DFT results

We ran rev-vdW-DF2 on r²SCAN+rVV10 geometries on the reaction Ga-O + HF → Ga-F + H-O of one molecule with one Ga-O bond in amorphous-phase Ga2O3 (at one 1.78 Å bond picked for a low product, with the attacked Ga bonded to 4 O, and the leaving O to 2 Ga at an angle of 140° to the bond) (remark: the same calculation in r2SCAN+rVV10 missed its lab check on reaction energies; a learned potential made the glass; other bonds change too; the search is unsure in glasses with a metal; the molecule falls apart with no barrier; the attacked bond doesn't fully break) and found that its reaction energy (from the free gas and the empty glass, negative if favourable) is -1.54 eV.
We ran r²SCAN on vacancy-mediated migration of Y in copper (Cu) (space group Fm-3m, No. 225) (on Cu's site, paired with a vacancy of Cu) (remark: this method missed its lab check on differences between solutes) and found that its activation energy of diffusion with equilibrium vacancies is 1.29 eV and its activation energy of diffusion at a fixed vacancy concentration is 0.13 eV.
We ran HISS on La on Ca's site in CaF2 (space group Fm-3m) (net spin 1 μB at charge 0 and 0 μB at charge -1, in a metastable form at charge -1) (remark: a lower electronic state was found; such barriers missed their lab check, and real ones can be far lower) and found that its classical capture barrier from the configuration-coordinate curves (electron capture at charge 0) is 0.28 eV and its Marcus capture barrier (electron capture at charge 0) is 0.27 eV.
We ran harmonic transition-state theory on RPBE//rev-vdW-DF2 on the reaction Ru(cod)(CO)3* → Ru(CO)3* + cod* on Ru(0001) precovered with 7.5 O per nm² (1.59 nm² cell, cod: 1,5-cyclooctadiene) (remark: a ligand is bound by another atom than usual; the barrier may be far too high, as the path may not begin at the reactant's lowest pose; only an estimate, as no saddle converged; may be too fast, as any rise to the separated fragments isn't counted) and found that its log10 of the forward rate constant in s⁻¹ (200 °C) is 7.0, its log10 of the forward rate constant in s⁻¹ (300 °C) is 8.9 and its log10 of the forward rate constant in s⁻¹ (400 °C) is 10.2.
When an O atom (bonded to 1 In and 2 Ga; 2.77 Å from the defect) at an O vacancy with one H 3.7 Å away (charge -1; as H on metal; the missing O was bonded to 1 In and 2 Ga; the metals nearest to the vacant site are In at 1.5 Å, In at 2.0 Å, In at 2.4 Å, In at 3.3 Å and Ga at 3.3 Å) in amorphous In-Ga oxide (In:Ga = 1:1) is calculated with r²SCAN (remark: such values missed their lab check; a learned potential made the glass; it may ionize in a larger cell; metals trap two of the electrons, and in HSE06 such forms are almost never as stable as charge +1), the quadrupole coupling C_Q of ¹⁷O is 3.68 MHz and the field-gradient asymmetry η is 0.65.
We ran PBEsol ΔSCF on r²SCAN+rVV10 geometries on a surface Ni atom (bonded to 5 Si, and to Cl and Nb of the adsorbate; 0.3 Å above the adsorbate-free surface's top heavy atom) beside reacted NbCl5 (split into Cl3Nb (on Ni and Si), Cl (on Si) and Cl (on Ni and Si)) on bare NiSi(010), in the setting Pnma, whose b is the shortest axis (coverage 0.89 per nm²) (remark: its lab check passed, but had no case like this; the thin slab distorts; the surface is metastable, as it has a lower form; its calibration, in a metal, may not carry over; other products may be lower) and found that its core-level Ni 2p3/2 binding energy (from the Fermi level, calibrated to one measured line) is 852.79 eV.
When a C atom (in C9H16HfN2; bonded to 2 H, N and Hf) of the adsorbed product of the step O-Hf(C5H5)(NMe2)2* + O → O-Hf(C5H5)(NMe2)(NMeCH2)* + OH (earlier: HfCp(NMe2)3 binds at O-H and loses NMe2 as HNMe2) on hydroxylated monoclinic HfO2(-111), with 2.3 terminal OH and 2.3 bridging OH per nm² (coverage 0.76 per nm²) is calculated with HSE06 ΔSCF on r²SCAN+rVV10 geometries (remark: not checked against measurements; the product may have lower forms), the core-level C 1s binding-energy shift (relative to C bonded to 3 H and N in gaseous HfCp(NMe2)3) is -1.10 eV.
When C-substituted AlAs (F-43m, Al-site dopant fraction 6.25%, dopant concentration 1.4×10²¹ cm⁻³) (periodic array of neutral dopants, at the undoped r2SCAN lattice, no spin-orbit coupling) is calculated with LAK on r²SCAN geometries (remark: not checked against measurements), the calculated mean energy of the majority-spin impurity band in the gap (above the valence band edge) is 1.33 eV, the calculated bottom of the majority-spin impurity band in the gap (above the valence band edge) is 1.03 eV, the calculated top of the majority-spin impurity band in the gap (above the valence band edge) is 1.43 eV, the filling of the majority-spin impurity band in the gap is 96 %, the share on C of the majority-spin impurity band in the gap is 23 % and the share on C's neighbors of the majority-spin impurity band in the gap is 43 %.
When germanium(IV) nitride (Ge3N4) (space group P63/m, No. 176) (β-Si3N4-type structure, in tension along [2-1-10], other stresses relaxed) is calculated with r²SCAN (remark: this method missed its lab check; the crystal gives way abruptly), the ideal tensile strength (first peak of the true stress) is 38.6 GPa.
When the (P(N)–Be(Ga)) defect complex in gallium(III) nitride (GaN) (charge +1, atom: P with 1 N at 1.89 Å, 1 Be at 2.14 Å and 3 Ga at 2.24 to 2.49 Å, part of the defect) is calculated with HSE06 ΔSCF on r²SCAN geometries (remark: such values missed their lab check, which had only other elements), the core-level P 2p binding-energy shift (relative to P on Ga's site at charge +2) is -4.51 eV.
We ran ωB97X-D3(BJ) on an intermediate of the gas-phase protolysis Ti(N(CH3)2)3Cp + HCOOH → Ti(N(CH3)2)2(HCOO)Cp + HN(CH3)2 (singlet, whose only reacting bonds are the old Ti-N and the new H-N) and found that its Ti-N distance (bond that the reaction breaks) is 2.13 Å, its Ti-N Mayer bond order (bond that the reaction breaks) is 0.58, its H-O distance (bond that the reaction breaks) is 1.59 Å, its H-O Mayer bond order (bond that the reaction breaks) is 0.30, its Ti-O distance (bond that the reaction forms) is 3.90 Å and its Ti-O Mayer bond order (bond that the reaction forms) is 0.03.
We ran optB88-vdW on rev-vdW-DF2 geometries on an ordered monolayer of the phosphonic acid C8H19O3P (R-PO(OH)2 → RPO3H* + ½ H2, R = octyl) on bare CoSi2(111), ending in a Si-Co-Si trilayer (4.1 molecules per nm², 2 per cell) (remark: not checked against measurements; noisy by about 0.05 eV) and found that its work function of the uncoated surface is 5.32 eV.
When the reaction SiH2Cl2(g) + H* → SiH2Cl* + HCl(g) (exchange with a surface group; the two bonds swap partners) at a surface Si atom on H-covered 3C-SiC(001)-2×1 (1.52 nm² cell) is calculated with transition-state theory on ωB97M-V//r²SCAN+rVV10 (remark: not checked against measurements), the log10 of the rate of crossing the barrier in s⁻¹ (from the gas at 1 Torr, per free site, 1100 °C) is -6.9, the log10 of the rate of crossing the barrier in s⁻¹ (from the gas at 1 Torr, per free site, 1350 °C) is -5.3, the log10 of the rate of crossing the barrier in s⁻¹ (from the gas at 1 Torr, per free site, 1600 °C) is -4.2 and the log10 of the rate constant of crossing the barrier in s⁻¹ (from the adsorbed state, 1100 °C) is 2.2.
When the dissociation of adsorbed HCOOH to adsorbed HCO and OH on the Mo(321) surface with CH2CHCH2 preadsorbed at a coverage of 2.7 nm⁻² (1.11 nm² cell) is calculated with harmonic transition-state theory on r²SCAN+rVV10//rev-vdW-DF2 (remark: the same calculation in rev-vdW-DF2 missed its lab check on clean surfaces' barriers; any barrier to entering the layer is left out), the log10 of the reaction probability per collision from the gas (300 °C, if the layer doesn't block it) is 0.0.
We ran r²SCAN on layered hexagonal (held flat) GaN with Li on 8.33% of the cation sites and Hf on 16.7% of the cation sites (stress-free, one quasi-random Ga36Hf8Li4N48 cell) (remark: not checked against measurements) and found that its energy relative to the wurtzite phase is 272.5 meV per formula unit.
When an In atom (bonded to 5 O; 3.04 Å from the defect) at an O vacancy (charge +2; the missing O was bonded to 2 In and 1 Ga; nearest metals Ga at 2.2 Å, In at 2.3 Å, In at 2.4 Å, Zn at 3.0 Å and In at 3.0 Å) in amorphous In-Ga-Zn oxide (In:Ga:Zn = 4:1:1) is calculated with r²SCAN (remark: such values missed their lab check, which had only other elements; a learned potential made the glass; includes a lasting rearrangement of the glass), the quadrupole coupling C_Q of ¹¹⁵In is 240 MHz and the field-gradient asymmetry η is 0.46.